Calculated properties

crystal, symmetry, system, functional, remark, result
La2YNbO7, Ama2, -, PBEsol, doubtful: it includes the strain energy of another functional's geometry, heat of formation -3.40 eV atom⁻¹
Ru, Fm-3m, "(311) surface, 13.5 Å film", PBE, doubtful: it includes the strain energy of another functional's geometry, specific surface energy 2.91 J/m^2
monoclinic TeSe, "C2, #5", -, PBE, -, a-axis length 13.44 Å; b-axis length 4.391 Å; lattice parameter c 7.778 Å; calculated density 5.470 g/cm3; nearest-neighbor distance averaged over all atoms 2.639 Å; interaxial angle β in the conventional cell 124.9 degrees
orthorhombic FeCo4, "Immm, #71", -, PBE, -, average volume per atom 11.2 Å3/atom
trigonal SrCa2F6(10-10) surface, "P-3m1, #164", 6.8 Å thick, PW91, -, ionization potential (IP) 7.27 eV
trigonal SnWS2TeSe, "P3m1, #156", "neutral antisite Te on the Sn sublattice (Te_Sn), relative to the pure elements, supercell of 24 atoms", vdW-DF-cx, doubtful: it includes the strain energy of another functional's geometry, formation energy 1.01 eV
trigonal TiVS4, "P-3m1, #164", "neutral Ti vacancy (Vac_Ti), -2.4% biaxial strain in the (0001) plane, 24-atom supercell", PBE+D3(BJ), -, D(E) averaged from about 0.4 eV below to about 0.4 eV above E_F 0.623 states/eV per atom
2H-WSSe, -, -, LDA, -, hole effective mass (harmonic mean over directions) 0.683 mₑ